Simulation summary

With RPBE on r2SCAN geometries, we obtain for Zn_i diffusion in hafnium diboride (space group P6/mmm) (remark: not checked against measurements) an energy of the true interstitial above the lowest form, where it takes a host atom's site of 3.36 eV. With optB86b-vdW on r2SCAN geometries, we obtain for Os_i diffusion in palladium silicide (space group P-62m) (remark: not checked against measurements) an energy of the true interstitial above the lowest form, where it takes a host atom's site of 0.27 eV.